DFT results

the (001) IrTe2 surface (C2/m, #12) (9.0 Å film) was studied in PBE, where its mean distance to the nearest neighbour equals 2.604 Å, its distance between the film's outermost nuclei equals 7.834 Å and its shortest distance between two atoms equals 2.529 Å.
The (11-20) surface of HgMg3S3Se (P3m1) (6.2 Å film) was studied in PBE, where its mean distance to the nearest neighbour equals 2.438 Å, its distance between the film's outermost nuclei equals 4.507 Å and its shortest distance between two atoms equals 2.372 Å.
the (10-10) HfZrC2 surface (R-3m, #166) (3.8 Å film) was studied in PBEsol, where its mean distance to the nearest neighbour equals 2.161 Å, its distance between the film's outermost nuclei equals 2.325 Å and its shortest distance between two atoms equals 2.133 Å.
the (100) Fe2InSb surface (P2_1, #4) (5.0 Å film) was studied in PBEsol, where its mean distance to the nearest neighbour equals 2.470 Å, its distance between the film's outermost nuclei equals 4.411 Å and its shortest distance between two atoms equals 2.317 Å.
Within PBE, the (11-20) Al5P2As3 surface (R3m, #160) (6.0 Å film) is found to have a mean distance to the nearest neighbour of 2.407 Å, a distance between the film's outermost nuclei of 4.536 Å and a shortest distance between two atoms of 2.333 Å.
Within PBE, the (101) CuAl2-type AgIn2 surface (8.9 Å film) is found to have a mean distance to the nearest neighbour of 2.916 Å, a distance between the film's outermost nuclei of 7.575 Å and a shortest distance between two atoms of 2.855 Å.
the (100) WMoSi4 surface (Cmmm, #65) (9.1 Å film) was studied in PBE, where its mean distance to the nearest neighbour equals 2.542 Å, its distance between the film's outermost nuclei equals 6.886 Å and its shortest distance between two atoms equals 2.516 Å.
The (100) surface of β-GaAlO3 (C2/m) (6.0 Å film) was studied in PBE, where its mean distance to the nearest neighbour equals 1.825 Å, its distance between the film's outermost nuclei equals 4.012 Å and its shortest distance between two atoms equals 1.787 Å.
the (010) TaW surface (Cmmm, #65) (6.9 Å film) was studied in PBEsol, where its mean distance to the nearest neighbour equals 2.733 Å, its distance between the film's outermost nuclei equals 4.618 Å and its shortest distance between two atoms equals 2.699 Å.
Within PBE, the (110) AuIn surface (P4/mmm, #123) (13.4 Å film) is found to have a mean distance to the nearest neighbour of 2.977 Å, a distance between the film's outermost nuclei of 10.74 Å and a shortest distance between two atoms of 2.977 Å.
Within PBE, the (010) surface of ZrPtSi (Pnma) (7.8 Å film) is found to have a mean distance to the nearest neighbour of 2.537 Å, a distance between the film's outermost nuclei of 6.236 Å and a shortest distance between two atoms of 2.379 Å.
the (100) Mg2Hg surface (Pnma, #62) (12.2 Å film) was studied in PBEsol, where its mean distance to the nearest neighbour equals 2.879 Å, its distance between the film's outermost nuclei equals 11.00 Å and its shortest distance between two atoms equals 2.803 Å.
the (110) zinc-blende GaSb surface (F-43m, #216) (8.6 Å film) was studied in PBEsol, where its mean distance to the nearest neighbour equals 2.637 Å, its distance between the film's outermost nuclei equals 7.074 Å and its shortest distance between two atoms equals 2.626 Å.
Within r2SCAN, the (100) surface of ThRu2Ge2 (I4/mmm) (6.4 Å film) is found to have a mean distance to the nearest neighbour of 2.559 Å, a distance between the film's outermost nuclei of 4.439 Å and a shortest distance between two atoms of 2.357 Å.
the (10-10) PtPdSi surface (P-62m, #189) (5.6 Å film) was studied in PBEsol, where its mean distance to the nearest neighbour equals 2.393 Å, its distance between the film's outermost nuclei equals 4.111 Å and its shortest distance between two atoms equals 2.344 Å.
Within PBE, a (110)-oriented film of HfCoSi (about 8 Å thick (on the ordered crystal's own axes), with Pt for the outermost Co) is found to have a mean distance to the nearest neighbour of 2.421 Å, a height between the outermost atoms of 6.290 Å and a distance from a replaced site to the nearest atom of the rest of the film of 2.449 Å.
Within PBEsol, the (001) face of thenardite (Na2SO4) (Fddd, #70) (12.3 Å film) is found to have a mean distance to the nearest neighbour of 1.729 Å, a distance between the film's outermost nuclei of 10.97 Å and a shortest distance between two atoms of 1.484 Å.
Within PBE, the (10-11) NaHg2 surface (P6/mmm, #191) (10.7 Å film) is found to have a mean distance to the nearest neighbour of 3.090 Å, a distance between the film's outermost nuclei of 8.627 Å and a shortest distance between two atoms of 2.992 Å.
the (110) PdNiGeSi surface (Pmm2, #25) (7.0 Å film) was studied in PBEsol, where its mean distance to the nearest neighbour equals 2.411 Å, its distance between the film's outermost nuclei equals 4.746 Å and its shortest distance between two atoms equals 2.355 Å.
the (110) MoGeSi surface (I4mm, #107) (9.1 Å film) was studied in LDA, where its mean distance to the nearest neighbour equals 2.542 Å, its distance between the film's outermost nuclei equals 7.058 Å and its shortest distance between two atoms equals 2.491 Å.
the (11-20) InGaPSb surface (R3m, #160) (8.4 Å film) was studied in PBEsol, where its mean distance to the nearest neighbour equals 2.499 Å, its distance between the film's outermost nuclei equals 7.655 Å and its shortest distance between two atoms equals 2.367 Å.
Within PBE, the (11-20) Al4PAsSb2 surface (R3m, #160) (6.3 Å film) is found to have a mean distance to the nearest neighbour of 2.509 Å, a distance between the film's outermost nuclei of 5.022 Å and a shortest distance between two atoms of 2.335 Å.
Within PBE, the (001) MgHf2O5 surface (Cmcm, #63) (10.5 Å film) is found to have a mean distance to the nearest neighbour of 1.974 Å, a distance between the film's outermost nuclei of 9.445 Å and a shortest distance between two atoms of 1.850 Å.
Within PBEsol, the (110) surface of NbTe4 (P4/mcc) (9.2 Å film) is found to have a mean distance to the nearest neighbour of 2.819 Å, a distance between the film's outermost nuclei of 8.376 Å and a shortest distance between two atoms of 2.793 Å.
A nanosheet of Sb2SeTe2 (R3m, #160) (3 layers) was studied in PBE+D3(BJ), where its mean distance to the nearest neighbour equals 2.948 Å, its height between the outermost atoms equals 26.74 Å and its mean spacing of the layers equals 9.753 Å.
Within PBE, the (111) NaTl-type LiZn surface (3.6 Å film) is found to have a mean distance to the nearest neighbour of 2.571 Å, a distance between the film's outermost nuclei of 2.624 Å and a shortest distance between two atoms of 2.518 Å.
the (010) In4AlAs5 surface (Cm, #8) (6.5 Å film) was studied in PBE, where its mean distance to the nearest neighbour equals 2.590 Å, its distance between the film's outermost nuclei equals 4.896 Å and its shortest distance between two atoms equals 2.457 Å.
The (10-10) surface of hcp Cd (P63/mmc) (12.7 Å film) was studied in PBEsol, where its mean distance to the nearest neighbour equals 2.933 Å, its distance between the film's outermost nuclei equals 10.65 Å and its shortest distance between two atoms equals 2.933 Å.
Within LDA, the (110) surface of ZrSnS4 (Imma) (5.1 Å film) is found to have a mean distance to the nearest neighbour of 2.423 Å, a distance between the film's outermost nuclei of 3.044 Å and a shortest distance between two atoms of 2.399 Å.
the (100) TiGeSb surface (P4/nmm, #129) (9.2 Å film) was studied in PBEsol, where its mean distance to the nearest neighbour equals 2.696 Å, its distance between the film's outermost nuclei equals 7.445 Å and its shortest distance between two atoms equals 2.598 Å.
Within PBEsol, the (100) HfTiGeSi3 surface (C2, #5) (4.3 Å film) is found to have a mean distance to the nearest neighbour of 2.494 Å, a distance between the film's outermost nuclei of 2.412 Å and a shortest distance between two atoms of 2.418 Å.
the (11-20) CoCuSi4 surface (R-3m, #166) (5.8 Å film) was studied in PBEsol, where its mean distance to the nearest neighbour equals 2.317 Å, its distance between the film's outermost nuclei equals 4.016 Å and its shortest distance between two atoms equals 2.255 Å.